Simulation summary

PBEsol run on NbSe2, sheet, -1% uniaxial strain along a shortest lattice vector finished: density of states within about 0.2 eV of the Fermi level = 0.865 states/eV per atom, energy relative to the unstrained cell = 1.004 meV/atom, uniaxial stress, positive in tension = -0.836 N/m
PW91 run on rhombohedral CoRu [R-3m, rhombohedral] (remark: not the ground state) finished: density of states within about 0.2 eV of the Fermi level = 1.358 states/eV per atom, mean Fermi velocity = 4.116 10⁵ m/s, spin polarisation near the Fermi level = -5.89 %, largest spin moment on one atom = 0.898 μB
PBEsol run on cubic CuErSn [F-43m, cubic] finished: density of states within about 0.2 eV of the Fermi level = 2.652 states/eV per atom, mean Fermi velocity = 0.703 10⁵ m/s, spin polarisation near the Fermi level = -90.48 %, largest spin moment on one atom = 2.591 μB
PBEsol run on tetragonal CoFePd2 [I-4m2, tetragonal] finished: density of states within about 0.2 eV of the Fermi level = 1.076 states/eV per atom, mean Fermi velocity = 2.613 10⁵ m/s, spin polarisation near the Fermi level = -71.80 %, largest spin moment on one atom = 2.959 μB
PBEsol run on tetragonal Ba2CdS6Te [I4/m, tetragonal], 4.5 GPa finished: density of states within about 0.2 eV of the Fermi level = 0.200 states/eV per atom
rev-vdW-DF2 run on Ge3Sn2C3 [P3m1], +1.2% uniaxial strain along [0001] finished: density of states within about 0.2 eV of the Fermi level = 0.318 states/eV per atom, energy relative to the unstrained cell = 0.601 meV/atom, uniaxial stress, positive in tension = 1.109 GPa
PBE run on orthorhombic BaCaNb2O6 [Amm2, orthorhombic], fixed BaCaTi2O6 cell (remark: doubtful) finished: density of states within about 0.2 eV of the Fermi level = 0.227 states/eV per atom
r2SCAN run on hexagonal AgPbSi [P6_3/mmc, hexagonal] (remark: doubtful) finished: density of states within about 0.2 eV of the Fermi level = 0.358 states/eV per atom
PBEsol run on trigonal AsMnSbV [P3m1, trigonal], 4 GPa finished: density of states within about 0.2 eV of the Fermi level = 0.824 states/eV per atom, mean Fermi velocity = 2.291 10⁵ m/s, spin polarisation near the Fermi level = -15.15 %, largest spin moment on one atom = 2.469 μB
PBEsol run on cubic AuCu2 [Fd-3m, cubic], fixed MgCu2 cell finished: density of states within about 0.2 eV of the Fermi level = 0.338 states/eV per atom
PBEsol+D3(BJ) run on tetragonal Au2Ga [I4/mmm, tetragonal] finished: density of states within about 0.2 eV of the Fermi level = 0.272 states/eV per atom, mean Fermi velocity = 10.72 10⁵ m/s
PBE run on orthorhombic CePtSi2 [Cmcm, orthorhombic], +0.5% biaxial strain parallel to (100) (remark: doubtful) finished: density of states within about 0.2 eV of the Fermi level = 1.470 states/eV per atom